With DFT (r2SCAN), we obtain for Va_Ga in CuAu-I ordered InGaAs2 (space group P-4m2) (In and Ga in alternate (001) planes (the real alloy is mostly random), charge -3, atom: As with 1 Ga at 2.43 Å and 2 In at 2.60 Å, 2.2 Å from the defect) a ground-state q_Bader(As) of -0.53 e and a change in As Bader charge relative to the perfect crystal of 0.16 e. With DFT (r2SCAN), we obtain for As_Ga in zinc-blende GaAs (space group F-43m) (charge 0, atom: As with 4 As at 2.57 to 2.61 Å, part of the defect) a ground-state q_Bader(As) of 0.23 e and a change in As Bader charge relative to the perfect crystal of 0.90 e. With DFT (r2SCAN), we obtain for the (As_Si + Va_C) complex in 4H-SiC (space group P6_3mc) (4H polytype, charge +1, on the C site with 4 Si at 1.88 to 1.90 Å and the Si site with 4 C at 1.89 to 1.90 Å, atom: As with 3 C at 1.97 Å, part of the defect) (remark: the vacancy's electrons may be shared out unevenly) a ground-state q_Bader(As) of 0.70 e.